DFT results

trigonal PbZn₇O₈ (space group No. 156) / MACE-MPA-0+D3(BJ) (machine-learned potential) / G_H 23.79 GPa / aggregate Young's modulus Y (VRH) 66.59 GPa / c11 146.7 GPa / c12 97.82 GPa / c13 85.88 GPa / c33 162.7 GPa
PbIn2SnO6 (space group R-3) / DFT-r2SCAN / G_H 47.13 GPa / aggregate Young's modulus Y (VRH) 122.1 GPa / c11 231.4 GPa / c12 88.47 GPa / c13 47.61 GPa
tetragonal BaSrZrTaO₆ (space group No. 131) / SevenNet-0 (machine-learned potential) / G_H 69.43 GPa / aggregate Young's modulus Y (VRH) 181.1 GPa / maximum zone-centre phonon frequency ω_max of the modelled cell 683.6 cm^-1 / energy relative to the F4̄3m ordering -0.925 meV atom⁻¹ / Voigt-Reuss-Hill Poisson ratio ν_VRH 0.304 / longitudinal sound speed in the polycrystalline material 6.015 km/s
Nb5Mn4Co (space group P4/mmm) / PET-OMat-S (machine-learned potential) / G_H 73.78 GPa / aggregate Young's modulus Y (VRH) 196.7 GPa / c11 332.9 GPa / c12 119.6 GPa / c13 139.1 GPa / c33 307.7 GPa
rhombohedral Pb₂BiI (space group No. 166) / MACE-MPA-0 (machine-learned potential) / G_H 10.42 GPa / aggregate Young's modulus Y (VRH) 27.88 GPa / c11 44.49 GPa / c12 20.71 GPa / c13 23.62 GPa / c33 33.65 GPa
tetragonal HfMnPt₂ (space group No. 123) / PET-OMat-S (machine-learned potential) / G_H 80.29 GPa / aggregate Young's modulus Y (VRH) 204.2 GPa / c11 202.4 GPa / c12 93.00 GPa / c13 122.8 GPa / c33 297.9 GPa
rhombohedral ordered In₀.₄Al₀.₆P (space group No. 160) / SevenNet-l3i5+D3(BJ) (machine-learned potential) / G_H 34.19 GPa / aggregate Young's modulus Y (VRH) 88.33 GPa / c11 120.2 GPa / c12 45.28 GPa / c13 39.70 GPa / c33 147.9 GPa
triclinic C₄H₁₅B₁₁Br₆Pb (space group No. 2) / rVV10 / G_H 5.87 GPa / aggregate Young's modulus Y (VRH) 15.27 GPa / Voigt-Reuss-Hill Poisson ratio ν_VRH 0.301
tetragonal VWFe (space group No. 129) / MACE-MPA-0 (machine-learned potential) / G_H 99.52 GPa / aggregate Young's modulus Y (VRH) 263.2 GPa / c11 357.9 GPa / c12 184.5 GPa / c13 191.9 GPa / c33 374.4 GPa
tetragonal ordered Ba₀.₇₅Ca₀.₂₅Te (space group No. 123) / PET-OMat-S (machine-learned potential) / G_H 17.02 GPa / aggregate Young's modulus Y (VRH) 42.84 GPa / c11 50.75 GPa / c12 27.37 GPa / c13 10.15 GPa / c33 69.11 GPa
trigonal SrMg₂P₂O₈ (space group No. 147) / DFT-PBEsol / G_H 27.73 GPa / aggregate Young's modulus Y (VRH) 74.61 GPa / c11 122.3 GPa / c12 60.00 GPa / c13 60.30 GPa
tetragonal AgAlGeSe₄ (space group No. 82) / PET-OMAD-S (machine-learned potential) / G_H 19.89 GPa / aggregate Young's modulus Y (VRH) 50.27 GPa / c11 50.56 GPa / c12 23.85 GPa / c13 28.78 GPa / c33 56.51 GPa
tetragonal Pt₄Ni₃Ga (space group No. 139) / MACE-MPA-0 (machine-learned potential) / G_H 74.66 GPa / aggregate Young's modulus Y (VRH) 199.9 GPa / c11 290.0 GPa / c12 170.0 GPa / c13 173.6 GPa / c33 247.3 GPa
monoclinic BaSi₄O₉ (space group No. 5), fixed PbSi₄O₉ cell / MACE-MPA-0 (machine-learned potential) / G_H 53.95 GPa / aggregate Young's modulus Y (VRH) 145.6 GPa / Voigt-Reuss-Hill Poisson ratio ν_VRH 0.349 / longitudinal sound speed in the polycrystalline material 7.559 km/s / speed of sound (shear waves, polycrystal) 3.640 km/s / Debye temperature Θ_D from the average sound velocity 540.2 K
Cu3AsSe4 (space group P-43m) / PET-OMat-S (machine-learned potential) / G_H 16.35 GPa / aggregate Young's modulus Y (VRH) 45.21 GPa / c11 79.42 GPa / c12 56.50 GPa / c44 20.75 GPa / Voigt-Reuss-Hill Poisson ratio ν_VRH 0.383 [experiment: Cu3AsSe4 (I-42m): shear modulus = 25.2 GPa (298 K, ultrasound), Young's modulus = 70 GPa (298 K)]
orthorhombic ZnPt₄Ni₂Pd₂ (space group No. 44) / PET-OMat-S (machine-learned potential) / G_H 66.81 GPa / aggregate Young's modulus Y (VRH) 179.9 GPa / Voigt-Reuss-Hill Poisson ratio ν_VRH 0.347 / longitudinal sound speed in the polycrystalline material 4.332 km/s / speed of sound (shear waves, polycrystal) 2.099 km/s / Debye temperature Θ_D from the average sound velocity 289.3 K